DFT results

B3LYP predicts that HfSSe7Sn3 in P3m1, no. 156 (biaxial ε_∥ = -2.4%, (0001) plane) has a computed E_g (direct) of 1.993 eV.